formula & symmetry & case & functional & remark & result \\
\hline
HfO$_{2}$, polar orthorhombic Pca21 structure, O sublattice 3.12% vacant with no charge compensation & - & (111) film at -2% biaxial strain, Hf32O62 cell, uniform polarization reversal with oxygen crossing the cation planes, through Pbcm & HSE06 on r2SCAN+rVV10 geometries & not checked against measurements & switching barrier 158.9 meV per formula unit \\
wurtzite zinc oxide & - & defect pair of a missing Zn atom and Zn-site Sn, charge state +1, total spin 1/2, approximate point group C1 & HSE06 & - & net spin on all the O atoms 0.98 electrons; net spin on all the Sn atoms 0.00 electrons; net spin on all the Zn atoms 0.02 electrons \\
SiHOC(CF$_{3}$)(CHC(CF$_{3}$)(O)) on Rh(111) & - & - & rev-vdW-DF2 & this method missed its lab check & formation energy (against H2O(g), CH4(g), SiH4(g), HF(g) and H2(g)) 6.18 eV \\
gaseous MoH(CO)⁻ & - & quintet, anion of: carbonylhydridomolybdenum & ωB97X-D3(BJ) & a ground state's spin is unsure & Hirshfeld charge on the Mo atom -0.14 e; Hirshfeld charge on the H atom -0.33 e; Hirshfeld charge on the carbonyl ligand -0.53 e; Hirshfeld spin population on the Mo atom 3.96; Hirshfeld spin population on the H atom 0.03; Hirshfeld spin population on the carbonyl ligand 0.01 \\
gas-phase dissociative electron attachment e⁻ + YMe2(OH) → YMe2 + OH⁻ & - & - & B2GP-PLYP-D3(BJ)//ωB97X-D3(BJ) & not checked against measurements & thermochemical threshold energy at 0 K 3.67 eV \\
Cu(111) (clean surface) & - & reaction Ru(EtCp)(NC4H4) → C11H12NRu* + H* (by C-H scission; Ru(EtCp)(NC4H4) = (ethylcyclopentadienyl)(pyrrolyl)ruthenium), lateral cell area: 0.88 nm² & rev-vdW-DF2//r2SCAN+rVV10 & r2SCAN+rVV10 missed its lab check on barriers; a lower, reacted state exists; crowded by its periodic images & activation barrier (from the adsorbed state) 1.82 eV \\
niobium- and nitrogen-doped tetragonal HfO$_{2}$ (space group P42/nmc) with Nb on 12.5% of the cation sites and N on 6.25% of the anion sites & - & unstressed, disorder represented by a single Hf$_{28}$Nb$_{4}$O$_{60}$N$_{4}$ quasirandom cell & r2SCAN+rVV10 & - & effective coordination number of N 2.6; mean bond length of N 2.015 Å \\
hydrolytic scission of the Si–N linkage of Si(OH)$_{3}$-NHSiH$_{3}$, a molecular model of silicon nitride, facilitated by 1,2-diaminoethane in aqueous medium & - & 1 M etchant, 3 more waters treated explicitly, associative channel & LC-ωPBE-D3(BJ)/SMD//B3LYP-D4 & this method missed its lab check; the change with temperature is unreliable; ωB97M-V's Si-N barriers are far below those from measured etch rates & log10 of the Eyring rate per bond in s⁻¹ (80 °C, 1 mol/L of etchant) 1.8 \\
bare Ru(0001) & - & methoxo(methyl)bis(methylcyclopentadienyl)hafnium adsorbed on a full inhibitor layer of bis(dimethylamino)dimethylsilane (bound by SiMe2(NMe2)2 → SiC6H17N2* + ½ H2; 1.9 per nm²), 1.57 nm² cell, gas at 10 Pa & transition-state theory on r2SCAN+rVV10 & not checked against measurements; with estimated vibrations & log10 of the equilibrium fractional coverage by the intact molecule, ignoring reactions (250 °C) -7.9 \\
O-site vacancy in 1:5 In:Ga amorphous oxide (cation atomic ratio) & - & model 6 (180 atoms/cell), Fermi level at E$_{C}$, reservoir ½O$_{2}$ & r²SCAN & a learned potential made the glass; not checked against measurements; corrected for the glass's own relaxation & lowest formation energy plus long-range migration barrier (charge +2) 4.40 eV \\
gas-phase ion-pair formation e⁻ + In(Me-amd) → In⁺ + Me-amd⁻ + e⁻ & - & Me-amd: N,N'-dimethylacetamidinato & CCSD(T)//ωB97X-D3(BJ) & not checked against measurements & thermochemical threshold energy at 0 K 7.31 eV \\
bulk InF3 & R-3c & etch reaction InF3(s) + 2 HCl(g) → InFCl2(g) + 2 HF(g) & RPBE//r2SCAN+rVV10 & only r2SCAN+rVV10 has a lab check's verdict & overall reaction energy per atom removed 0.79 eV \\
amorphous phase of In-Ga-Zn-O with 2:1:2 cation stoichiometry & - & O atom (bonded to 3 In and 1 Zn; 3.09 Å from the defect) at an O vacancy holding one H (charge +1; as H on metal; the missing O was bonded to 3 In and 1 Ga; nearest metals Ga at 1.9 Å, In at 2.2 Å, In at 2.4 Å, In at 2.5 Å and Ga at 3.4 Å) & HSE06 on r2SCAN geometries & such values missed their lab check; a learned potential made the glass & quadrupole coupling C_Q of ¹⁷O 3.50 MHz \\
monoclinic HfO2 & P21/c & P on O's site, charge +2, spin 1/2, on the O site with 3 Hf at a mean 2.08 Å, about C1 symmetry & HSE06 & this charge is never the stable one & net spin on all the Hf atoms 0.13 electrons; net spin on all the O atoms 0.30 electrons; net spin on all the P atoms 0.57 electrons \\
neutral B atom interacting with a neutral Pt atom in vacuum & - & lowest-energy state found, with respect to the isolated atoms & scalar-relativistic r2SCAN & not checked against measurements; lacks spin-orbit coupling, which matters here & interaction energy (1.4 Å apart) -2.137 eV; interaction energy (1.5 Å apart) -4.360 eV \\
CoH(PF$_{3}$)$_{4}$* → Co(PF$_{3}$)$_{4}$* + H* on Al/Co-terminated CoAl(110) & - & - & optB88-vdW//rev-vdW-DF2 & this method puts whole depositions too far uphill & reaction energy (each species adsorbed separately) -1.59 eV \\
F_O defect in a-In-Zn-O (In/Zn = 1/3) & - & O site, d(O–Zn) = 1.93, 1.96, 2.19 Å and d(O–In) = 2.17 Å in the defect-free cell & HSE06 & a learned potential made the glass; not checked against measurements; one site in one model & transition level below conduction band (+1/-1) -0.93 eV \\
gas-phase reaction Ti(OiPr)4 + H2 → TiH(OiPr)3 + iPrOH & - & - & transition-state theory on r2SCAN-D4//PBE0-D3(BJ) & not checked against measurements; the saddle lies below the separated products & log10 of the rate per molecule in s⁻¹ under 100 Pa of the co-reactant (200 °C) -10.9; log10 of the rate per molecule in s⁻¹ under 100 Pa of the co-reactant (300 °C) -8.2; log10 of the rate per molecule in s⁻¹ under 100 Pa of the co-reactant (400 °C) -6.4 \\
adsorbed CH$_{3}$CH on Al-terminated RuAl(100) & - & - & rev-vdW-DF2 & this method missed its lab check & formation energy (against CH4(g) and H2(g)) 1.77 eV \\
amorphous Al$_{2}$O$_{3}$ with 7.2×10¹⁴ OH/cm² & - & Mo(CO)6 adsorbed on a full inhibitor layer of aniline (bound by aniline + OH* → C6H6N* + H2O; 4.5 per nm²), at a gas pressure of 10 Pa, in a 1.11 nm² simulation cell & transition-state theory on r2SCAN+rVV10 & not checked against measurements; one patch of a glass that a learned potential made; the slab has a lower form; with estimated vibrations & log10 of the equilibrium fractional coverage by the intact molecule, ignoring reactions (250 °C) -10.0 \\
alpha-quartz silica & P3$_{2}$21 & B diffusing interstitially, path: the lowest for long-range travel along one line, charge +3 & GGA-PBEsol & not checked against measurements & migration barrier 0.86 eV \\
Si adatom on Si-terminated fluorite NiSi2(311) & - & non-reconstructed surface, lowest-γ termination & RPBE & not checked against measurements; which defect holds an off-stoichiometry is unsure; this ideal face wouldn't be stable in equilibrium & effective formation energy (against the bulk, stoichiometric crystal at 300 °C) -0.62 eV \\
the aqueous cleavage of the Si-H bond of Si(GeH3)(SiH3)(OH)-H (a cluster model of SiGe) by HF & - & 3 further explicit waters, etchant at 1 mol/L, associative path & ωB97M-V/SMD//B3LYP-D4 & this method missed its lab check & Gibbs energy of the reactant complex relative to the separated reactants (25 °C) 22.4 kJ/mol; Gibbs energy of the first transition state relative to the separated reactants (Si-F forms and 2 H transfers, 25 °C) 58.3 kJ/mol; Gibbs energy of the intermediate relative to the separated reactants (adduct, 25 °C) 49.3 kJ/mol; Gibbs energy of the second transition state relative to the separated reactants (Si-H breaks and H transfer, 25 °C) 68.0 kJ/mol; Gibbs energy of the product complex relative to the separated reactants (25 °C) -71.9 kJ/mol \\
HfZrO4 & Pc & interstitial N, polar orthorhombic phase, Hf and Zr in alternate (001) planes, charge +2, spin 1/2, about C1 symmetry, nucleus: Hf with 7 O at 2.07 to 2.30 Å, 3.09 Å from the atom with the most spin & HSE06 & - & net spin on the atom (in its Voronoi cell) 0.010 electrons; net s spin on the atom (in its PAW sphere) 0.001 electrons; net p spin on the atom (in its PAW sphere) 0.002 electrons; net d spin on the atom (in its PAW sphere) 0.007 electrons \\